Calculations on rhombohedral NaAlS₂ (R3̄m, rhombohedral) with r²SCAN yield a calculated E_g^dir of 3.659 eV.